Computed values

According to AM05, Hf2AuAg3 (space group P4mm, no. 99) has a calculated energy gap of 0.0 eV.